DFT results

1. Pt2S2SeTe (Pm): DFT-PBE (remark: doubtful: it includes the strain energy of another functional's geometry) energy of formation -0.3 eV per atom
2. AlGaNP (Pc), 2 + 2 superlattice: PET-MAD-S 1.6 (machine-learned potential) energy of formation -0.6 eV per atom
3. In2Ga2P2SbAs (Pmm2, No. 25), 2/2 superlattice: DFT-PBE energy of formation -0.2 eV per atom
4. Mn2Ni2SeSTe2 (P3m1, No. 156), 2/2 superlattice: SevenNet-l3i5 (machine-learned potential) energy of formation -0.2 eV per atom